Simulation summary

compound, space group, system, theory, result, measured
(0001) Na3As-type Na3Sb surface, -, 14.2 Å film, DFT (LDA), E_vac − E_VBM 3.01 eV, "Na3Sb (P63/mmc): ionisation energy 3.1 eV (film, photoelectric threshold energy, photoemission threshold)"
CdZrN2, "R-3m, no. 166", "oxygen dopant on a nitrogen site, 1 in 14", MACE-MPA-0+D3(BJ) (machine-learned potential), substitution energy E_sub -3.11 eV, -